AuGeP (#160)
functional: DFT (r2SCAN)
energy above hull (E_hull): 52 meV atom⁻¹
cohesive energy (E_coh): 3.69 eV per atom
crystallographic density D_x: 7.63 g/cm^3
ΔE_f with SOC: -0.119 eV per atom